Calculated properties

Q: What does r2SCAN meta-GGA give for Ti4S5O (C2, no. 5) (remark: doubtful: the cell and its end members may not have kept one structure)?
A: The energy of mixing ΔE_mix (reference states: Ti2O3 and Ti2S3, both in space group Immm) is 100.4 meV per atom.